r2SCAN meta-GGA run on NiPtSi2 (Pmc21), (110) surface, no spin finished: γ_surf = 1.4 J/m2
r2SCAN meta-GGA run on orthorhombic RuYB2 (Pnma, No. 62) finished: net magnetization = 0.0 Bohr magnetons per atom
r2SCAN meta-GGA run on trigonal CrBiTeO6 (P-31c, No. 163) finished: calculated minimum direct band gap = 2.24 eV
r2SCAN meta-GGA run on LaBN2 (P-1) finished: density ρ = 5.78 g/cc, E_hull (compound itself excluded from the hull) = -12 meV atom⁻¹, cohesive energy per atom = 6.49 eV per atom
r2SCAN meta-GGA run on tetragonal Sr4SbAsO (I4mm, No. 107) finished: average volume per atom = 29 Å^3/atom
r2SCAN+D4 run on Y2GeCl2 (R-3m), (0001) surface finished: IP = 4.4 eV
r2SCAN meta-GGA run on monoclinic Y15TmO24 (C2, No. 5) finished: density ρ = 5.27 g/cc, E_hull (compound itself excluded from the hull) = 1 meV atom⁻¹
r2SCAN+rVV10 run on trigonal Hg3SiS2F6 (P-3m1, No. 164) finished: net magnetization = 0.0 Bohr magnetons per atom
r2SCAN meta-GGA run on BaMnAsF (P4/nmm) finished: average volume per atom = 22 Å^3/atom
r2SCAN, with independent particles run on tetragonal InAgMg14 (P4/mmm, No. 123) finished: optical constant k of the film at 365 nm = 3.19, refractive index n of the film at 365 nm = 0.35
r2SCAN meta-GGA run on trigonal HfScSbO6 (P312, No. 149), temperature: 300, grain: 20 finished: phonon thermal conductivity along the c axis at 300 K from r2SCAN Boltzmann transport calculations = 6.55 W/m·K
r2SCAN+rVV10 run on Bi3SeS3 (P21/m) finished: polarization contrast in reflectance at 633 nm = 13 points, imaginary part of the interband dielectric function averaged over 800–2500 nm = 7.8, mean absorption cross section per unit volume of a small sphere in water at wavelengths from 700 to 1350 nm = 7.1 μm² per μm³, mean absorption cross section per unit volume of a small sphere in water at wavelengths from 400 to 700 nm = 10.9 μm² per μm³
HSE06 hybrid DFT run on monoclinic Pt2MnSe6 (C2/m, No. 12) finished: calculated band-gap energy = 0.7 eV
HSE06 hybrid DFT run on NaZn(SO4)F (C2/c) finished: calculated minimum direct band gap = 6.88 eV
Boltzmann equation in PET-MAD, on a structure that the potential relaxed and DFT didn't run on hexagonal AlInO3 (P6_3/mmc, No. 194), temperature: 300 finished: relative coherence contribution to the lattice thermal conductivity at 300 K (BTE, machine-learned potential) = 1.00 %, Γ_4ph/Γ_total of heat-carrying modes (300 K, BTE, ML potential) = 3.0 %, phonon mean free path at which the normalized cumulative κ_L reaches 0.5 (BTE with an MLFF, T = 300 K) = 88.2 nm, κ_ph(300 K) along a from Boltzmann transport with a machine-learned force field = 31.61 W/m·K, BTE-calculated LTC along the b axis at 300 K using a machine-learning force field (MLFF) = 31.61 W/m·K, c-axis lattice thermal conductivity at 300 K from the Boltzmann transport equation with a machine-learned potential = 23.66 W/m·K
Boltzmann equation in r2SCAN run on parsonsite (Pb2UO10P2) finished: proportion of κ_L due to wave-like phonon tunnelling at 300 K (Boltzmann equation, r2SCAN) = 26.69 %, max-to-min anisotropy ratio of the phonon thermal conductivity at 300 K from r²SCAN BTE calculations = 1.49, lowest directional κ_L at 300 K (r2SCAN, phonon BTE) = 0.87 W/m·K, ⟨Γ/ω⟩ (phonon BTE, r2SCAN, 300 K) = 3.66 %, orientationally averaged κ_lat at 300 K from r2SCAN = 1.05 W/m·K